[PBEsol] Tl4GeSb2Te (I-42m, tetragonal): E_f = 0.1 eV per atom
[AM05] V3C4 (Immm) (remark: doubtful: it includes the strain energy of another functional's geometry): E_f = 0.3 eV per atom
[r²SCAN+D3(BJ)-ATM] ZnCd3SeS2Te (Cm, monoclinic): E_f = -0.7 eV per atom
[PBEsol] RbMgH2F (P4/mmm, tetragonal): E_f = -1.3 eV per atom
[LDA] francium cesium gold fluoride Fr2CsAuF6 (Fm-3m, cubic) (remark: doubtful: it includes the strain energy of another functional's geometry): E_f = -2.2 eV per atom
[optB88-vdW] WRh3Al4 (Pmmm): E_f = -0.7 eV per atom
[r²SCAN+rVV10] CdCN2 (C2/m): E_f = -0.1 eV per atom
[rev-vdW-DF2] Zr2TaRh (P4/mmm): E_f = -0.4 eV per atom
[LAK] calcium rhodium silicide Ca2RhSi (Amm2, orthorhombic): E_f = -0.6 eV per atom
[MACE-MPA-0 (machine-learned potential)] magnesium yttrium hafnium oxide MgY2HfO6 (R-3, rhombohedral): E_f = -3.5 eV per atom
[r²SCAN+rVV10] scandium indium telluride ScInTe3 (Cmc2_1, orthorhombic): E_f = -0.9 eV per atom
[HSE06] scandium aluminum oxide Sc2AlO (P6_3/mmc, hexagonal): E_f = -1.7 eV per atom
[r²SCAN] Na2Mg2PSb (P4mm, tetragonal): E_f = -0.7 eV per atom
[HSE06] barium strontium tantalum oxide Ba3SrTa2O9 (P-3m1, trigonal): E_f = -3.1 eV per atom
[HSE06] calcium iridium copper nitride Ca2IrCuN2 (Pmmm, orthorhombic): E_f = -0.6 eV per atom
[r²SCAN] Zn4Cd2Te5Se (Cm, monoclinic): E_f = -0.6 eV per atom